r2SCAN run on Mo2C (Pbcn), N hopping between interstitial positions, N on a C site with the C atom pushed out at rest, highest saddle for 3D diffusion, N coordinated by 4 Mo, host C displaced from lattice sites finished: shortest N-Mo distance = 1.91 Å, distance of N from the nearest ideal Mo site (an occupied one) = 1.69 Å, distance of N from the nearest vacated C site = 1.7 Å